Within r²SCAN, BaNa₂Si₂O₆ in P2₁, monoclinic is found to have a rms displacement at 298 K (Na, a) of 0.137 Å, a rms displacement at 298 K (Na, b) of 0.109 Å, a rms displacement at 298 K (Na, c) of 0.118 Å, a rms displacement at 298 K (Ba, a) of 0.103 Å, a rms displacement at 298 K (Ba, b) of 0.099 Å and a rms displacement at 298 K (Ba, c) of 0.088 Å.

Within r²SCAN, In2BP3O12 in P63/m is found to have a rms displacement at 298 K (In, c) of 0.072 Å, a rms displacement at 298 K (In, perpendicular to c) of 0.083 Å, a rms displacement at 298 K (B, c) of 0.093 Å, a rms displacement at 298 K (B, perpendicular to c) of 0.072 Å, a rms displacement at 298 K (P, c) of 0.086 Å and a rms displacement at 298 K (P, perpendicular to c) of 0.067 Å.

Within r²SCAN, VLa₂LiO₆ in P1̄, triclinic is found to have a rms displacement at 298 K (V, a) of 0.075 Å, a rms displacement at 298 K (V, b) of 0.075 Å, a rms displacement at 298 K (V, c) of 0.073 Å, a rms displacement at 298 K (O, a) of 0.093 Å, a rms displacement at 298 K (O, b) of 0.093 Å and a rms displacement at 298 K (O, c) of 0.094 Å.

Within r²SCAN, davidlloydite (Zn₃(AsO₄)₂·4H₂O) is found to have a rms displacement at 298 K (Zn, a) of 0.102 Å, a rms displacement at 298 K (Zn, b) of 0.100 Å, a rms displacement at 298 K (Zn, c) of 0.103 Å, a rms displacement at 298 K (H, a) of 0.167 Å, a rms displacement at 298 K (H, b) of 0.186 Å and a rms displacement at 298 K (H, c) of 0.166 Å.

Within r2SCAN+U, CoB₄O₇ in Cmcm, orthorhombic is found to have a rms displacement at 298 K (O, a) of 0.060 Å, a rms displacement at 298 K (O, b) of 0.060 Å and a rms displacement at 298 K (O, c) of 0.058 Å.

tetragonal Y₂Ge₂O₇ was studied in r²SCAN, where its rms displacement at 298 K (Y, c) equals 0.067 Å, its rms displacement at 298 K (Y, perpendicular to c) equals 0.067 Å, its rms displacement at 298 K (Ge, c) equals 0.069 Å, its rms displacement at 298 K (Ge, perpendicular to c) equals 0.062 Å, its rms displacement at 298 K (O, c) equals 0.090 Å and its rms displacement at 298 K (O, perpendicular to c) equals 0.091 Å.

Co₂CaBaF₈ in P1̄, triclinic was studied in r2SCAN+U, where its rms displacement at 298 K (Ba, a) equals 0.094 Å, its rms displacement at 298 K (Ba, b) equals 0.135 Å, its rms displacement at 298 K (Ba, c) equals 0.102 Å, its rms displacement at 298 K (Ca, a) equals 0.097 Å, its rms displacement at 298 K (Ca, b) equals 0.094 Å and its rms displacement at 298 K (Ca, c) equals 0.094 Å.

Within r²SCAN, Gd2CuO4 in Cmce is found to have a rms displacement at 298 K (Gd, a) of 0.075 Å, a rms displacement at 298 K (Gd, b) of 0.072 Å, a rms displacement at 298 K (Gd, c) of 0.074 Å, a rms displacement at 298 K (Cu, a) of 0.083 Å, a rms displacement at 298 K (Cu, b) of 0.064 Å and a rms displacement at 298 K (Cu, c) of 0.063 Å.

Within r²SCAN, Sr2(NO3)(OH)3 in P-62m is found to have a rms displacement at 298 K (Sr, c) of 0.089 Å, a rms displacement at 298 K (Sr, perpendicular to c) of 0.112 Å, a rms displacement at 298 K (N, c) of 0.117 Å, a rms displacement at 298 K (N, perpendicular to c) of 0.110 Å, a rms displacement at 298 K (H, c) of 0.206 Å and a rms displacement at 298 K (H, perpendicular to c) of 0.189 Å.

Within r²SCAN, SnZn₂SiP₄ in I4̄, tetragonal is found to have a rms displacement at 298 K (Zn, c) of 0.096 Å, a rms displacement at 298 K (Zn, perpendicular to c) of 0.096 Å, a rms displacement at 298 K (Sn, c) of 0.081 Å, a rms displacement at 298 K (Sn, perpendicular to c) of 0.083 Å, a rms displacement at 298 K (Si, c) of 0.077 Å and a rms displacement at 298 K (Si, perpendicular to c) of 0.079 Å.

RuGa₂Sr₆O₁₂ in C2/m, monoclinic was studied in r²SCAN, where its rms displacement at 298 K (Ru, a) equals 0.054 Å, its rms displacement at 298 K (Ru, b) equals 0.055 Å, its rms displacement at 298 K (Ru, c) equals 0.063 Å, its rms displacement at 298 K (O, a) equals 0.093 Å, its rms displacement at 298 K (O, b) equals 0.093 Å and its rms displacement at 298 K (O, c) equals 0.087 Å.

Within r²SCAN, K2Na3P3O10 in C2/c is found to have a rms displacement at 298 K (K, a) of 0.112 Å, a rms displacement at 298 K (K, b) of 0.109 Å, a rms displacement at 298 K (K, c) of 0.176 Å, a rms displacement at 298 K (Na, a) of 0.132 Å, a rms displacement at 298 K (Na, b) of 0.126 Å and a rms displacement at 298 K (Na, c) of 0.123 Å.